DFT results

Sn2SiGe5C2 (space group Cm) was studied in r²SCAN, where its density of states within about 0.2 eV of the Fermi level equals 0.071 states/eV per atom.